{"compound": "Hf3TiC2Se2", "space_group": "#156", "method": "DFT-r2SCAN", "total DOS at the Fermi energy calculated with SOC [per eV per atom]": 0.19}